1. amorphous SiBCN with 8 at.% H (Si28B24N54C8H10 model), reaction B-N + H2O → B-OH + H-N of one molecule with one B-N bond, representative site, bond length 1.51 Å, first shell of attacked B: 2 N + 1 C, first shell of leaving N: 1 B + 2 Si at 124° and 140° to the bond: r2SCAN+rVV10 (remark: this method missed its lab check on reaction energies; the glass is a bond-switching model; this glass's gap and easiest reactions may be those of defects) reaction energy (from the free gas and the empty glass, negative if favourable) -0.57 eV
2. breakdown of SiH3SiH2 already adsorbed on copper (111) into SiH3* and SiH2*: optB88-vdW//rev-vdW-DF2 (remark: not checked against measurements) reaction energy (each species adsorbed separately) 0.02 eV
3. surface reaction CHCHCHCCCHO_ads → CHCHCHCCCO_ads + H_ads on single-crystal Ru(10-11): r2SCAN+rVV10//rev-vdW-DF2 (remark: not checked against measurements) reaction energy (each species adsorbed separately) 0.01 eV
4. reaction Ir(MeCp)* + H* → Ir* + MeCpH* on Ir(111), MeCpH: 1-methylcyclopentadiene: optB88-vdW//rev-vdW-DF2 (remark: this method puts whole depositions too far uphill) reaction energy (each species adsorbed separately) 1.06 eV
5. Si(100)-(2×1):H with one H on each dimer atom, etch step (*Si)2(*SiH)SiH + H2O2(g) → (*Si)2(*SiH)Si(OH) + H2O(g) (H2O2 replacing H), cell area 1.18 nm²: r2SCAN+rVV10 (remark: not checked against measurements) reaction energy (from the separated reactants to the separated products) -4.23 eV
6. the reaction CH2* → CH* + H* on Al/Sc-terminated Al3Sc(111): rev-vdW-DF2 (remark: not checked against measurements) reaction energy (each species adsorbed separately) 0.47 eV
7. surface reaction CH3C(NH)NH2_ads → CH3C(N)NH2_ads + H_ads on single-crystal Co(0001): optB88-vdW//rev-vdW-DF2 (remark: not checked against measurements) reaction energy (each species adsorbed separately) -0.59 eV
8. surface reaction CH3C(O)2CHC(CH3)O_ads → CH3C(O)2CHC(CH2)O_ads + H_ads on single-crystal Mo(110): rev-vdW-DF2 (remark: not checked against measurements) reaction energy (each species adsorbed separately) -0.52 eV
9. bond scission of adsorbed CH3NH that gives CH3* and NH* on Si-terminated C54-type TiSi2(111): r2SCAN+rVV10//rev-vdW-DF2 (remark: not checked against measurements) reaction energy (each species adsorbed separately) -0.31 eV
10. the reaction CH2NH* → CH2N* + H* on Mo/N-terminated β-Mo2N(001): r2SCAN+rVV10//rev-vdW-DF2 (remark: not checked against measurements) reaction energy (each species adsorbed separately) 0.04 eV
11. hydrogenated amorphous silicon carbide (a-SiC:H, 42 at.% H, Si40C44H60 cell), reaction Si-CH3 + NH3 → Si-NH2 + CH4 of one molecule with one Si-CH3 bond, a single bond of length 1.85 Å selected for low TS energy, target Si bound to 4 C, departing C bound to 3 H plus 1 Si at 105°, 111° and 116° from the bond: r2SCAN on r2SCAN+rVV10 geometries (remark: the same calculation in r2SCAN+rVV10 missed its lab check on reaction energies; the glass is a bond-switching model) reaction energy (from the free gas and the empty glass, with the by-product removed to the gas, negative if favourable) -0.87 eV
12. the reaction Ti(NH)* → TiN* + H* on N/Ti-terminated TiN(100): optB88-vdW//rev-vdW-DF2 (remark: this method puts whole depositions too far uphill) reaction energy (each species adsorbed separately) 0.50 eV
13. the reaction CH2CCH* → CH2C* + CH* on Al-terminated θ-CuAl2(001): optB88-vdW//rev-vdW-DF2 (remark: not checked against measurements) reaction energy (each species adsorbed separately) 0.07 eV
14. elementary step SiH2CH3* → CH3* + SiH2* on CoSi(100) with mixed Co/Si termination: rev-vdW-DF2 (remark: not checked against measurements) reaction energy (each species adsorbed separately) 0.24 eV
15. the reaction AlI2* → AlI* + I* on Al-terminated Al3Ta(110): RPBE//rev-vdW-DF2 (remark: this method puts whole depositions too far uphill; the surface itself rearranges) reaction energy (each species adsorbed separately) 0.37 eV
16. bare (111) face of rhodium, reaction aniline → NHPh* + H* (by N-H scission), supercell area of 0.99 nm²: r2SCAN+rVV10 (remark: not checked against measurements; r2SCAN+rVV10's magnetism here may be an artefact) reaction energy (from the separated reactants to the adsorbed products, with the surface annealed) -2.97 eV
17. a-HfO2 with a surface OH coverage of 6.7 per nm², reaction O-H* + HfCp(NMe2)3 → O-Hf(C5H5)(NMe2)2* + HNMe2 (HfCp(NMe2)3 = (cyclopentadienyl)tris(dimethylamido)hafnium) at a full inhibitor layer of 1,3-dimethylimidazol-2-ylidene (bound by IMe + H* → C5H9N2*; 0.8 per nm²), supercell area of 1.19 nm²: rev-vdW-DF2//r2SCAN+rVV10 (remark: not checked against measurements; one patch of a glass that a learned potential made) reaction energy (from the separated reactants to the adsorbed products) -2.11 eV, reaction energy (from the separated reactants to the separated products) -1.50 eV
18. Al–O bond scission of AlO* to Al* + O* over W(110): RPBE//rev-vdW-DF2 (remark: this method puts whole depositions too far uphill) reaction energy (each species adsorbed separately) -0.47 eV
19. the reaction CCCCC* → CCCC* + C* on Si-terminated tetragonal WSi2(112): optB88-vdW//rev-vdW-DF2 (remark: not checked against measurements; the surface itself rearranges) reaction energy (each species adsorbed separately) 0.84 eV
20. non-crystalline SiCN hydrogenated to 39 at.% H (cell formula Si36N22C28H54), reaction Si-CH3 + H2 → Si-H + CH4 of one molecule with one Si-CH3 bond, mean value for 3 representative bonds: r2SCAN on r2SCAN+rVV10 geometries (remark: the same calculation in r2SCAN+rVV10 missed its lab check on reaction energies; the glass is a bond-switching model) reaction energy (from the free gas and the empty glass, with the by-product removed to the gas, negative if favourable) -0.38 eV
21. a-Si2N2O (NH2: 1.7 nm⁻², OH: 3.4 nm⁻², NH: 3.4 nm⁻²), reaction OH* + aniline → NHPh* + H2O, supercell area of 1.18 nm²: r2SCAN+rVV10 (remark: not checked against measurements; its edge-sharing tetrahedra may be unusually reactive; one patch of a glass that a learned potential made; the slab has a lower form) reaction energy (from the separated reactants to the adsorbed products) -0.39 eV, reaction energy (from the separated reactants to the separated products) 0.13 eV, desorption energy of the gaseous product 0.52 eV
22. the reaction CH3C(O)NC* + O* → CH2C(O)NC* + OH* on Ni(111): rev-vdW-DF2 (remark: not checked against measurements) reaction energy (each species adsorbed separately) 0.93 eV
23. the reaction chd* → cyclo[CH2CHCHCHCHCH]* + H* on Al-terminated Al3Ti(110), chd: 1,3-cyclohexadiene: rev-vdW-DF2 (remark: not checked against measurements) reaction energy (each species adsorbed separately) 0.13 eV
24. a-SiO2 with a surface OH coverage of 4.1 per nm², reaction [C2F3O2]* + HfCl4 → Cl* + [C2F3O2]HfCl3 at a full inhibitor layer of CF3COOH (bound by CF3COOH + OH* → C2O2F3* + H2O; 3.4 per nm²), supercell area of 1.45 nm²: optB88-vdW//r2SCAN+rVV10 (remark: not checked against measurements; one patch of a glass that a learned potential made; the slab has a lower form) reaction energy (from the separated reactants to the adsorbed products) -0.51 eV, reaction energy (from the separated reactants to the separated products) 0.39 eV
25. reaction Ta(N(CH3)2)3(NH2)* → Ta(N(CH3)2)2(NH2)* + N(CH3)2* on N-terminated ε-TaN(10-11): optB88-vdW//rev-vdW-DF2 (remark: this method puts whole depositions too far uphill) reaction energy (each species adsorbed separately) -0.52 eV
26. hydroxylated m-ZrO2(-111) with 4.5 bridging OH/nm², reaction O-H* + MoO2Cl2 → O-MoO2Cl* + HCl at a full inhibitor layer of aniline (bound by aniline + OH* → C6H6N* + H2O; 2.3 per nm²), supercell area of 1.33 nm²: r2SCAN+rVV10 (remark: not checked against measurements; the separated products may be too high) reaction energy (from the separated reactants to the separated products) -0.27 eV
27. non-crystalline Si4O5N2, reaction Si-O + HF → Si-F + H-O of one molecule with one Si-O bond, for a single site chosen for its low-energy product, bond length 1.65 Å, the Si under attack bound to 2 O and 2 N and the departing O to 2 Si at 91° to that bond: r2SCAN on r2SCAN+rVV10 geometries (remark: the same calculation in r2SCAN+rVV10 missed its lab check on reaction energies; a learned potential made the glass; the attacked bond doesn't fully break) reaction energy (from the free gas and the empty glass, negative if favourable) -1.43 eV
28. bond scission in MoOBr3* yielding MoOBr2* + Br* on hexagonal MoSi2(10-11) terminated by Si atoms: r2SCAN+rVV10//rev-vdW-DF2 (remark: this method puts whole depositions too far uphill; the surface itself rearranges) reaction energy (each species adsorbed separately) -0.89 eV
29. surface reaction SiClN(C(CH3)(NCH3))(CH3)(ads) → Me-amd(ads) + SiCl(ads) on RhSi(011) (MnP structure, Si termination, b < a < c), Me-amd: N,N'-dimethylacetamidinate: rev-vdW-DF2 (remark: not checked against measurements) reaction energy (each species adsorbed separately) 0.44 eV
30. amorphous Al2O3 with 7.2 OH per nm², reaction MoCl5 → MoCl4* + Cl* at a full inhibitor layer of butylsilane (bound by SiH3(nBu) + H* → SiC4H11* + H2; 2.7 per nm²), 1.11 nm² cell: rev-vdW-DF2//r2SCAN+rVV10 (remark: not checked against measurements; one patch of a glass that a learned potential made; the slab has a lower form) reaction energy (from the separated reactants to the adsorbed products) -0.61 eV
31. the reaction Al(Me-amd)(C2H5)2* → Al(C2H5)2* + Me-amd* on Al/Ir-terminated IrAl(110), Me-amd: N,N'-dimethylacetamidinate: optB88-vdW//rev-vdW-DF2 (remark: this method puts whole depositions too far uphill) reaction energy (each species adsorbed separately) 0.10 eV
32. the reaction SiF2N(CH3)2* → SiFN(CH3)2* + F* on Ru/Si-terminated CsCl-type RuSi(110): RPBE//rev-vdW-DF2 (remark: not checked against measurements) reaction energy (each species adsorbed separately) 0.62 eV